Relaxed structures from a DFT study of these cases:
- a C dangling bond (backed by three Si) with added O near the interface of SiO2 on the polar faces of 4H-SiC
- a C dangling bond (backed by three Si) near the interface of SiO2 on the polar faces of 4H-SiC

They can include metastable forms and reference structures, such as a clean host or a free molecule. Learned potentials proposed many of the starting structures, and made any amorphous part.

A periodic cell (C91H7O64Si120, charge +3), relaxed in r2SCAN:
282
Lattice="11.0972 0 0 -0.4268 11.089 0 -0.8096 0.6209 25.9901" pbc="T T T"
C 4.059 4.645 0.484
C 4.935 1.645 0.631
C 3.181 7.633 0.586
C 0.305 8.154 0.623
C 10.873 0.091 0.732
C 7.965 1.052 0.709
C 1.885 2.4 0.737
C 0.974 5.329 0.686
C 6.16 6.868 0.678
C 8.279 9.021 0.671
C 2.327 10.587 0.72
C 10.012 3.058 0.768
C 7.029 3.894 0.759
C 9.157 6.059 0.773
C 5.303 9.822 0.76
Si 3.632 2.911 1.216
Si 2.773 5.867 1.156
Si 7.016 10.347 1.25
Si 6.589 2.183 1.335
Si 5.733 5.135 1.275
Si 7.834 7.321 1.343
Si 4.893 8.093 1.314
Si 2.005 8.872 1.349
Si 4.047 11.066 1.343
Si 1.472 0.676 1.368
Si 0.594 3.571 1.378
Si 8.719 4.298 1.391
Si 9.834 9.62 1.434
Si 9.622 1.381 1.486
Si -0.289 6.495 1.495
C 3.619 2.904 3.147
C 2.749 5.849 3.107
C 1.47 0.675 3.243
C 6.595 2.154 3.222
C 0.617 3.619 3.248
C 5.726 5.115 3.179
C 7.873 7.32 3.22
C 4.877 8.075 3.198
C 1.9 8.807 3.211
C 10.011 9.507 3.249
C 7.035 10.315 3.171
C 4.034 11.04 3.223
C 9.605 1.39 3.316
C 8.733 4.358 3.256
C -0.229 6.574 3.302
Si 3.19 1.188 3.849
Si 5.308 3.391 3.834
Si 2.345 4.13 3.814
Si 4.45 6.343 3.814
Si 1.507 7.071 3.846
Si 6.587 8.574 3.829
Si 6.167 0.436 3.854
Si 0.213 1.9 3.915
Si 8.29 2.634 3.888
Si 10.437 4.829 3.905
Si 7.428 5.594 3.851
Si 9.562 7.796 3.899
Si 3.619 9.315 3.86
Si 0.633 10.041 3.876
Si 8.706 10.77 3.901
C 6.17 0.418 5.743
C 3.184 1.175 5.749
C 5.313 3.382 5.734
C 2.342 4.128 5.725
C 7.44 5.597 5.738
C 4.453 6.345 5.717
C 1.493 7.076 5.735
C 6.589 8.567 5.724
C 3.607 9.306 5.748
C 0.202 1.9 5.786
C 8.296 2.632 5.764
C 10.441 4.849 5.771
C 9.582 7.81 5.767
C 0.622 10.031 5.762
C 8.726 10.755 5.771
Si 1.485 0.672 6.402
Si 9.581 1.401 6.386
Si 6.583 2.138 6.376
Si 3.614 2.894 6.384
Si 0.642 3.63 6.384
Si 8.723 4.361 6.375
Si 5.727 5.11 6.358
Si 2.764 5.845 6.379
Si -0.215 6.58 6.373
Si 7.86 7.327 6.364
Si 4.884 8.066 6.367
Si 1.909 8.799 6.388
Si 10.014 9.533 6.401
Si 7.011 10.277 6.394
Si 4.037 11.028 6.388
C 8.729 4.36 8.249
C 5.724 5.114 8.24
C -0.212 6.585 8.245
C 7.861 7.335 8.236
C 1.479 0.673 8.288
C 9.577 1.393 8.258
C 6.58 2.128 8.257
C 3.612 2.888 8.282
C 0.644 3.63 8.262
C 2.759 5.845 8.275
C 4.886 8.067 8.259
C 1.907 8.8 8.274
C 10.012 9.539 8.279
C 7.015 10.282 8.282
C 4.035 11.023 8.282
Si 6.99 3.857 8.842
Si 9.163 6.116 8.831
Si 7.874 0.918 8.922
Si 4.883 1.652 8.944
Si 1.913 2.401 8.931
Si 10.038 3.109 8.859
Si 4.034 4.609 8.922
Si 1.056 5.348 8.918
Si 6.164 6.831 8.892
Si 3.191 7.567 8.92
Si 0.201 8.302 8.907
Si 8.298 9.047 8.908
Si 5.31 9.784 8.925
Si 2.334 10.524 8.919
Si -0.661 11.267 8.915
C 10.051 3.095 10.724
C 6.98 3.85 10.691
C 9.16 6.124 10.678
C 7.877 0.925 10.829
C 1.906 2.413 10.833
C 4.035 4.613 10.826
C 1.051 5.346 10.824
C 6.164 6.833 10.786
C 3.192 7.571 10.824
C 0.192 8.298 10.794
C 8.294 9.048 10.799
C 5.308 9.786 10.826
C 2.326 10.526 10.804
C -0.67 11.278 10.803
C 4.877 1.653 10.871
Si 8.717 4.369 11.115
Si 1.468 0.682 11.426
Si 5.763 5.1 11.405
Si -0.263 6.567 11.416
Si 7.874 7.307 11.404
Si 1.891 8.805 11.436
Si 10.008 9.549 11.415
Si 9.58 1.429 11.478
Si 6.601 2.168 11.47
Si 3.597 2.908 11.52
Si 0.6 3.629 11.479
Si 2.76 5.851 11.474
Si 4.896 8.066 11.481
Si 7.015 10.284 11.457
Si 4.017 11.002 11.495
C 8.752 4.322 12.839
C 1.479 0.676 13.275
C 5.823 5.075 13.278
C -0.284 6.531 13.312
C 7.905 7.263 13.293
C 1.879 8.794 13.303
C 10.018 9.555 13.278
C 7.023 10.275 13.338
C 9.586 1.446 13.445
C 6.621 2.172 13.396
C 0.569 3.624 13.418
C 2.787 5.858 13.372
C 4.923 8.051 13.414
C 4.02 10.975 13.408
C 3.586 2.92 13.473
Si 7.633 5.439 13.826
Si 8.351 2.878 13.914
Si 10.194 4.795 13.881
Si 1.418 7.076 13.926
Si 9.594 7.817 13.877
Si 0.616 10.048 13.912
Si 6.165 0.425 13.992
Si 3.163 1.148 13.987
Si 0.226 1.875 14.023
Si 5.346 3.413 13.992
Si 4.553 6.299 13.952
Si 6.66 8.527 13.992
Si 8.726 10.775 13.963
Si 2.243 4.199 14.073
Si 3.553 9.214 14.062
C 8.711 4.414 15.166
H 1.252 7.15 15.37
O 9.536 7.946 15.5
O 0.668 10.218 15.549
O 6.05 0.417 15.597
O 2.959 1.024 15.609
O 5.519 3.627 15.612
O 4.8 6.158 15.569
O 6.99 8.558 15.613
O 8.732 10.514 15.585
O 0.439 1.667 15.669
O 1.974 4.484 15.673
O 3.322 8.926 15.663
Si 8.485 9.005 16.17
Si 1.534 0.547 16.253
H 8.686 4.459 16.253
Si 5.182 4.91 16.555
H 10.422 1.787 17.145
Si 2.384 5.124 17.125
O 2.433 6.739 17.103
Si 3.078 8.233 17.138
Si 6.225 0.728 17.168
O 7.455 1.765 17.304
O 3.865 4.553 17.413
O 6.268 5.278 17.68
O 8.753 8.949 17.731
O 4.888 1.435 17.759
O 4.546 8.16 17.79
O 1.224 11.507 17.845
O 6.088 10.381 17.871
O 10.013 1.511 17.974
O 2.089 9.106 18.069
O 1.482 4.556 18.337
Si 8.599 2.141 18.387
O 8.714 3.763 18.508
O 8.947 6.464 18.704
Si 5.579 9.047 18.651
Si 8.388 7.966 18.964
Si 1.469 10.317 18.951
O 6.777 8.048 19.068
Si 4.551 2.198 19.156
O 2.983 2.568 19.266
Si 5.879 5.027 19.281
O 5.476 3.472 19.422
Si 8.698 5.059 19.486
O 0.045 10.006 19.631
Si 1.872 3.661 19.651
O 8.138 1.44 19.775
H 4.828 5.924 19.753
O 4.838 9.54 19.985
O 0.519 2.959 20.203
O 7.23 5.21 20.154
O 2.485 10.654 20.187
O 4.96 1.148 20.309
O 9.051 8.559 20.301
O 9.797 4.842 20.646
Si 4.04 10.748 20.67
Si 10.088 9.684 20.809
O 2.436 4.605 20.875
Si 8.658 1.147 21.267
Si -0.526 3.573 21.291
O 9.244 10.97 21.314
O 9.508 2.452 21.744
O 1.042 6.663 21.704
Si 1.641 5.217 22.146
O -0.2 9.037 22.066
O 7.346 0.902 22.215
O 4.494 10.646 22.23
O 0.397 4.199 22.5
Si 0.227 7.635 22.704
Si 5.605 11.508 23.041
O 9.985 6.815 23.185
O 2.523 5.48 23.49
O 5.227 1.563 23.826
O 1.249 7.863 23.956
O 8.84 4.479 24.087
O 4.171 3.719 24.235
O 9.782 2.07 24.329
O 5.079 6.014 24.293
O 3.988 8.247 24.257
O 6.722 8.242 24.271
O 2.382 10.137 24.305
O 8.67 10.447 24.287
O 6.121 10.641 24.31
O 0.007 11.302 24.284
O 2.626 1.624 24.356
Si 9.581 5.903 24.426
Si 3.684 5.186 24.568
Si 4.093 2.218 24.724
Si 2.472 8.578 24.698
Si 5.345 7.529 24.788
Si 7.314 9.691 24.782
Si 1.503 11.35 24.848
Si 9.637 11.647 24.827
Si 8.787 3.141 25.018
O 7.442 2.153 25.311
O -0.102 5.753 25.294
O 8.502 6.72 25.347
O -0.691 8.82 25.402
H 0.993 3.029 25.631
H 6.253 4.503 25.654
H 4.468 10.455 25.657

A periodic cell (C91H7O64Si120, charge -1), relaxed in r2SCAN:
282
Lattice="11.0972 0 0 -0.4268 11.089 0 -0.8096 0.6209 25.9901" pbc="T T T"
C 4.066 4.65 0.502
C 3.169 7.644 0.632
C 7.967 1.048 0.744
C 4.953 1.645 0.656
C 0.974 5.312 0.716
C 6.164 6.877 0.704
C 8.295 9.048 0.683
C 2.321 10.576 0.732
C 10.864 0.099 0.794
C 1.894 2.388 0.759
C 10.019 3.047 0.779
C 7.039 3.9 0.787
C 9.185 6.058 0.793
C 0.181 8.387 0.803
C 5.305 9.826 0.792
Si 3.633 2.907 1.223
Si 2.753 5.87 1.16
Si 5.746 5.143 1.289
Si 7.871 7.336 1.325
Si 4.877 8.097 1.329
Si 7.043 10.331 1.259
Si 4.031 11.054 1.349
Si 1.459 0.66 1.371
Si 6.61 2.185 1.358
Si 0.607 3.586 1.369
Si 8.75 4.316 1.386
Si -0.223 6.634 1.369
Si 1.9 8.85 1.357
Si 9.98 9.525 1.442
Si 9.652 1.359 1.488
C 2.755 5.858 3.125
C 6.6 2.166 3.248
C 3.626 2.912 3.163
C 5.733 5.125 3.197
C 7.886 7.333 3.224
C 4.883 8.085 3.221
C 7.038 10.325 3.195
C 4.037 11.05 3.241
C 1.476 0.681 3.266
C 9.604 1.402 3.336
C 0.624 3.623 3.258
C 8.742 4.367 3.265
C -0.215 6.604 3.255
C 1.918 8.827 3.254
C 9.988 9.547 3.317
Si 5.314 3.401 3.84
Si 2.344 4.139 3.812
Si 7.446 5.609 3.844
Si 4.452 6.355 3.819
Si 1.5 7.091 3.838
Si 6.6 8.584 3.829
Si 6.174 0.441 3.856
Si 3.188 1.191 3.853
Si 0.214 1.909 3.915
Si 8.307 2.646 3.89
Si 10.454 4.868 3.87
Si 9.587 7.82 3.886
Si 3.615 9.322 3.87
Si 0.622 10.043 3.888
Si 8.722 10.774 3.917
C 5.316 3.395 5.749
C 2.348 4.138 5.735
C 7.446 5.61 5.746
C 4.457 6.357 5.732
C 1.495 7.087 5.747
C 6.597 8.578 5.739
C 6.173 0.43 5.759
C 3.189 1.187 5.766
C 0.204 1.911 5.799
C 8.302 2.647 5.778
C 10.449 4.868 5.763
C 9.589 7.816 5.778
C 3.616 9.319 5.771
C 0.627 10.045 5.789
C 8.721 10.774 5.8
Si 1.486 0.683 6.406
Si 9.582 1.412 6.393
Si 6.59 2.151 6.378
Si 3.616 2.906 6.386
Si 0.643 3.644 6.376
Si 8.734 4.377 6.368
Si 5.734 5.125 6.36
Si 2.765 5.858 6.379
Si -0.212 6.592 6.372
Si 7.87 7.34 6.364
Si 4.891 8.08 6.372
Si 1.912 8.811 6.39
Si 10.013 9.545 6.401
Si 7.016 10.291 6.401
Si 4.041 11.04 6.393
C 7.866 7.345 8.247
C 1.482 0.685 8.302
C 9.581 1.407 8.27
C 6.585 2.141 8.268
C 3.617 2.9 8.293
C 0.647 3.643 8.264
C 8.736 4.373 8.255
C 5.731 5.125 8.251
C 2.763 5.855 8.285
C -0.208 6.595 8.255
C 4.891 8.077 8.275
C 1.911 8.81 8.288
C 10.014 9.549 8.292
C 7.016 10.293 8.298
C 4.038 11.035 8.297
Si 6.997 3.872 8.843
Si 9.166 6.128 8.834
Si 7.877 0.931 8.923
Si 4.886 1.666 8.945
Si 1.913 2.416 8.93
Si 10.043 3.122 8.858
Si 4.037 4.622 8.922
Si 1.057 5.36 8.916
Si 6.168 6.844 8.896
Si 3.192 7.579 8.922
Si 0.201 8.314 8.908
Si 8.299 9.059 8.911
Si 5.311 9.797 8.93
Si 2.335 10.536 8.922
Si -0.661 11.28 8.916
C 10.053 3.108 10.724
C 6.988 3.861 10.699
C 9.165 6.131 10.688
C 7.88 0.934 10.839
C 1.91 2.422 10.841
C 4.041 4.621 10.835
C 1.054 5.355 10.831
C 6.169 6.841 10.798
C 3.196 7.579 10.833
C 0.196 8.307 10.804
C 8.298 9.057 10.811
C 5.311 9.796 10.839
C 2.329 10.536 10.815
C -0.666 11.286 10.812
C 4.882 1.663 10.88
Si 8.735 4.367 11.117
Si 1.474 0.687 11.422
Si 5.774 5.104 11.402
Si -0.255 6.573 11.41
Si 7.884 7.311 11.402
Si 1.899 8.811 11.431
Si 10.015 9.554 11.411
Si 9.589 1.437 11.466
Si 6.608 2.175 11.463
Si 3.603 2.913 11.511
Si 0.606 3.633 11.468
Si 2.767 5.855 11.466
Si 4.904 8.071 11.476
Si 7.023 10.29 11.454
Si 4.024 11.01 11.492
C 8.74 4.348 12.843
C 1.478 0.687 13.281
C 5.816 5.089 13.286
C -0.283 6.543 13.315
C 7.902 7.28 13.301
C 1.88 8.806 13.309
C 10.018 9.568 13.283
C 7.023 10.288 13.346
C 6.621 2.185 13.4
C 0.565 3.635 13.424
C 2.784 5.868 13.376
C 4.921 8.063 13.422
C 4.021 10.99 13.418
C 9.585 1.461 13.45
C 3.584 2.929 13.478
Si 7.637 5.448 13.818
Si 8.357 2.888 13.902
Si 10.196 4.803 13.87
Si 4.555 6.307 13.941
Si 1.422 7.082 13.913
Si 9.598 7.824 13.867
Si 0.619 10.054 13.902
Si 6.171 0.436 13.982
Si 3.163 1.155 13.981
Si 0.227 1.883 14.011
Si 5.349 3.421 13.98
Si 6.663 8.535 13.982
Si 3.558 9.223 14.049
Si 8.73 10.785 13.953
Si 2.247 4.204 14.057
C 8.72 4.417 15.169
H 1.262 7.157 15.36
O 9.539 7.952 15.499
O 0.671 10.218 15.549
O 6.064 0.435 15.598
O 2.955 1.033 15.614
O 5.511 3.631 15.613
O 4.789 6.169 15.572
O 6.988 8.568 15.616
O 8.735 10.522 15.587
O 0.429 1.667 15.673
O 1.988 4.485 15.673
O 3.331 8.942 15.667
Si 1.529 0.55 16.244
Si 8.486 9.01 16.157
H 8.699 4.457 16.256
Si 5.181 4.918 16.541
H 10.386 1.753 17.113
Si 2.39 5.129 17.116
O 2.438 6.746 17.112
Si 3.082 8.241 17.127
Si 6.217 0.742 17.165
O 7.441 1.776 17.344
O 3.872 4.567 17.423
O 4.872 1.448 17.747
O 6.269 5.285 17.671
O 8.752 8.944 17.724
O 4.545 8.167 17.798
O 1.213 11.498 17.842
O 6.074 10.396 17.878
O 10.004 1.513 17.968
O 2.094 9.106 18.072
O 1.484 4.568 18.331
Si 8.6 2.141 18.416
O 8.718 3.765 18.526
O 8.942 6.462 18.716
Si 5.574 9.059 18.657
Si 8.39 7.971 18.963
Si 1.469 10.315 18.955
Si 4.541 2.206 19.148
O 6.776 8.06 19.066
O 2.977 2.59 19.27
Si 5.877 5.031 19.268
O 5.475 3.476 19.408
Si 8.7 5.057 19.508
Si 1.864 3.687 19.659
H 4.828 5.927 19.742
O 0.061 9.978 19.654
O 8.158 1.45 19.807
O 4.836 9.548 19.991
O 0.511 2.98 20.199
O 7.22 5.214 20.152
O 2.494 10.668 20.176
O 4.961 1.154 20.288
O 9.055 8.556 20.296
O 9.79 4.835 20.668
Si 4.044 10.762 20.687
Si -0.997 9.662 20.842
O 2.43 4.638 20.868
Si 8.669 1.135 21.313
Si -0.52 3.571 21.325
O 9.259 10.964 21.286
O 1.032 6.671 21.743
O 9.525 2.443 21.762
O -0.218 9.001 22.093
O 7.333 0.879 22.204
Si 1.652 5.235 22.174
O 4.49 10.67 22.233
O 0.427 4.189 22.503
Si 0.199 7.61 22.787
Si 5.61 11.504 23.085
O 9.974 6.75 23.203
O 2.559 5.479 23.486
O 5.257 1.607 23.803
O 1.223 7.83 24.017
O 8.903 4.373 24.069
O 8.561 10.484 24.138
O 0.066 11.446 24.147
O 4.163 3.718 24.252
O 5.088 6.011 24.309
O 3.948 8.204 24.288
O 6.697 8.24 24.282
O 2.371 10.109 24.309
O 6.063 10.607 24.334
O 2.695 1.581 24.368
O 9.746 1.889 24.402
Si 9.598 5.815 24.464
Si 3.696 5.187 24.607
Si 4.125 2.215 24.758
Si 5.332 7.531 24.824
Si 2.438 8.567 24.768
Si 7.317 9.692 24.802
Si 1.493 11.334 24.854
Si 9.721 11.391 24.906
Si 8.833 3.037 25.035
O 7.399 2.175 25.343
O -0.078 5.646 25.279
O 8.5 6.646 25.33
O -0.723 9.443 25.44
H 0.996 3.003 25.653
H 6.267 4.496 25.683
H 4.461 10.449 25.69

A periodic cell (C91H7O64Si120, charge +1, net moment 2 μB), relaxed in HSE06:
282
Lattice="11.0972 0 0 -0.4268 11.089 0 -0.8096 0.6209 25.9901" pbc="T T T"
C 4.06 4.647 0.503
C 3.167 7.633 0.613
C 7.965 1.064 0.734
C 4.938 1.645 0.654
C 0.977 5.312 0.722
C 6.161 6.874 0.705
C 0.171 8.271 0.734
C 8.272 9.045 0.698
C 10.859 0.122 0.767
C 1.889 2.393 0.766
C 10.014 3.069 0.802
C 7.034 3.905 0.783
C 9.18 6.084 0.797
C 5.303 9.829 0.784
C 2.315 10.577 0.755
Si 3.633 2.91 1.239
Si 2.763 5.859 1.18
Si 5.735 5.14 1.298
Si 4.887 8.097 1.335
Si 7.025 10.35 1.278
Si 1.462 0.678 1.395
Si 6.596 2.189 1.362
Si 0.607 3.577 1.402
Si 8.73 4.32 1.411
Si 7.847 7.337 1.358
Si 1.997 8.859 1.382
Si 9.904 9.579 1.426
Si 4.044 11.063 1.369
Si 9.627 1.385 1.511
Si -0.249 6.488 1.508
C 2.752 5.851 3.125
C 6.595 2.161 3.241
C 3.622 2.907 3.163
C 5.727 5.12 3.195
C 7.876 7.328 3.234
C 4.876 8.08 3.215
C 1.897 8.809 3.234
C 7.034 10.323 3.191
C 4.034 11.044 3.242
C 1.47 0.677 3.265
C 9.604 1.396 3.339
C 0.62 3.618 3.271
C 8.736 4.367 3.273
C -0.222 6.58 3.317
C 10.004 9.523 3.268
Si 2.346 4.131 3.832
Si 4.451 6.348 3.831
Si 6.59 8.581 3.842
Si 6.17 0.44 3.87
Si 3.188 1.19 3.866
Si 0.212 1.903 3.934
Si 8.295 2.64 3.903
Si 5.31 3.396 3.851
Si 10.441 4.834 3.918
Si 7.433 5.602 3.864
Si 1.508 7.071 3.867
Si 9.569 7.809 3.908
Si 3.619 9.319 3.877
Si 0.622 10.043 3.894
Si 8.716 10.767 3.914
C 5.313 3.387 5.744
C 2.345 4.132 5.734
C 7.441 5.603 5.747
C 4.454 6.35 5.726
C 1.495 7.08 5.748
C 6.589 8.572 5.733
C 6.17 0.423 5.754
C 3.185 1.18 5.76
C 0.202 1.903 5.798
C 8.297 2.638 5.773
C 10.443 4.854 5.779
C 9.584 7.814 5.774
C 3.606 9.31 5.759
C 0.622 10.035 5.775
C 8.724 10.76 5.782
Si 1.484 0.676 6.412
Si 9.58 1.402 6.395
Si 6.584 2.144 6.385
Si 3.615 2.899 6.394
Si 0.644 3.633 6.392
Si 8.725 4.367 6.383
Si 5.729 5.117 6.367
Si 2.765 5.849 6.391
Si -0.215 6.585 6.381
Si 7.861 7.333 6.371
Si 4.885 8.072 6.377
Si 1.908 8.804 6.399
Si 10.011 9.538 6.41
Si 7.013 10.283 6.404
Si 4.037 11.034 6.397
C 5.726 5.118 8.242
C -0.21 6.588 8.246
C 7.862 7.339 8.237
C 1.48 0.676 8.292
C 9.577 1.396 8.257
C 6.581 2.131 8.259
C 3.615 2.891 8.284
C 0.647 3.634 8.259
C 8.731 4.363 8.25
C 2.76 5.847 8.279
C 4.887 8.07 8.263
C 1.908 8.803 8.278
C 10.012 9.541 8.282
C 7.015 10.286 8.286
C 4.035 11.026 8.285
Si 6.991 3.863 8.84
Si 9.163 6.121 8.829
Si 7.874 0.924 8.921
Si 4.883 1.657 8.945
Si 1.912 2.407 8.93
Si 10.041 3.111 8.854
Si 4.035 4.613 8.922
Si 1.054 5.351 8.917
Si 6.164 6.837 8.893
Si 3.19 7.571 8.921
Si 0.199 8.307 8.907
Si 8.297 9.052 8.908
Si 5.309 9.789 8.926
Si 2.333 10.528 8.92
Si -0.663 11.272 8.914
C 10.053 3.096 10.708
C 6.983 3.851 10.684
C 9.163 6.125 10.67
C 7.878 0.927 10.824
C 1.908 2.414 10.828
C 4.039 4.613 10.821
C 1.052 5.346 10.818
C 6.166 6.834 10.782
C 3.194 7.571 10.818
C 0.194 8.299 10.789
C 8.296 9.049 10.794
C 5.309 9.788 10.823
C 2.328 10.528 10.801
C -0.668 11.278 10.797
C 4.88 1.654 10.866
Si 8.732 4.358 11.094
Si 1.472 0.679 11.409
Si 5.772 5.096 11.39
Si -0.257 6.564 11.399
Si 7.883 7.302 11.39
Si 1.898 8.802 11.42
Si 10.014 9.546 11.397
Si 7.021 10.283 11.442
Si 9.587 1.429 11.458
Si 6.606 2.168 11.454
Si 3.601 2.905 11.503
Si 0.603 3.625 11.459
Si 2.765 5.847 11.456
Si 4.902 8.064 11.467
Si 4.022 11.001 11.482
C 8.739 4.339 12.814
C 1.476 0.68 13.261
C 5.818 5.083 13.265
C -0.285 6.532 13.294
C 7.902 7.269 13.279
C 1.878 8.797 13.289
C 10.017 9.559 13.261
C 7.021 10.281 13.325
C 9.582 1.453 13.428
C 6.621 2.179 13.38
C 0.563 3.627 13.405
C 2.784 5.861 13.354
C 4.92 8.056 13.402
C 4.019 10.981 13.399
C 3.582 2.924 13.457
Si 10.193 4.793 13.844
Si 7.639 5.437 13.791
Si 9.596 7.815 13.844
Si 8.356 2.883 13.874
Si 4.556 6.299 13.921
Si 1.421 7.073 13.893
Si 0.618 10.047 13.88
Si 8.729 10.774 13.93
Si 6.169 0.429 13.964
Si 3.161 1.149 13.959
Si 0.224 1.874 13.991
Si 5.349 3.416 13.959
Si 2.245 4.198 14.038
Si 6.665 8.527 13.959
Si 3.556 9.215 14.033
C 8.72 4.408 15.13
H 1.26 7.145 15.34
O 4.792 6.16 15.547
O 9.541 7.942 15.472
O 0.67 10.214 15.522
O 6.062 0.435 15.577
O 2.951 1.029 15.586
O 0.427 1.658 15.647
O 5.511 3.629 15.586
O 6.993 8.558 15.586
O 3.326 8.933 15.646
O 8.736 10.508 15.558
O 1.985 4.484 15.65
Si 8.488 8.998 16.125
Si 1.527 0.544 16.212
H 8.703 4.449 16.215
Si 5.179 4.912 16.516
Si 6.216 0.738 17.142
H 10.395 1.76 17.086
Si 2.391 5.131 17.088
O 2.435 6.745 17.082
Si 3.072 8.239 17.107
O 7.446 1.763 17.319
O 3.87 4.566 17.395
O 4.883 1.45 17.737
O 6.26 5.272 17.653
O 8.748 8.932 17.692
O 4.526 8.18 17.794
O 1.218 11.49 17.811
O 10.014 1.537 17.943
O 6.062 10.396 17.86
O 2.073 9.092 18.051
O 1.496 4.579 18.317
Si 8.602 2.144 18.378
O 8.704 3.765 18.509
Si 5.57 9.061 18.637
O 8.936 6.463 18.71
Si 8.383 7.972 18.933
Si 1.469 10.313 18.922
O 6.773 8.066 19.047
Si 4.539 2.208 19.129
O 2.974 2.581 19.249
Si 5.861 5.031 19.246
O 5.458 3.48 19.41
Si 8.678 5.057 19.484
Si 1.873 3.686 19.627
O 0.059 10.013 19.638
H 4.815 5.932 19.72
O 8.171 1.443 19.774
O 4.857 9.551 19.988
O 7.204 5.213 20.132
O 2.498 10.649 20.149
O 0.515 2.992 20.172
O 4.947 1.158 20.28
O 9.052 8.57 20.263
O 9.763 4.828 20.653
Si 4.044 10.76 20.654
Si 10.093 9.672 20.801
O 2.44 4.613 20.861
Si 8.672 1.14 21.268
Si -0.524 3.574 21.279
O 9.243 10.951 21.311
O 9.542 2.43 21.74
O 1.049 6.652 21.716
Si 1.653 5.208 22.147
O -0.211 9.003 22.053
O 7.348 0.911 22.202
O 4.495 10.679 22.213
O 0.41 4.189 22.478
Si 0.233 7.618 22.721
Si 5.609 11.522 23.041
O 10.005 6.796 23.216
O 2.536 5.455 23.488
O 5.227 1.573 23.828
O 1.262 7.864 23.955
O 8.828 4.49 24.128
O 4.176 3.719 24.263
O 5.065 6.028 24.312
O 3.98 8.257 24.292
O 6.709 8.257 24.306
O 2.357 10.135 24.334
O 8.662 10.471 24.326
O 6.121 10.647 24.297
O -0.003 11.317 24.33
O 2.636 1.613 24.386
O 9.772 2.086 24.352
Si 9.6 5.898 24.474
Si 3.683 5.184 24.594
Si 2.462 8.58 24.733
Si 4.1 2.216 24.752
Si 5.337 7.54 24.823
Si 7.306 9.71 24.821
Si 1.495 11.353 24.892
Si 9.626 11.671 24.878
Si 8.788 3.153 25.064
O -0.096 5.7 25.32
O 7.447 2.162 25.354
O 8.543 6.753 25.377
O -0.681 8.813 25.478
H 0.993 3.022 25.662
H 6.255 4.511 25.679
H 4.469 10.462 25.681
